DFT results

When Ge5C (space group P3m1) is calculated with DFT (PBEsol), the mean density of states in a window of roughly ±0.2 eV centred on EF is 0.095 states/eV per atom.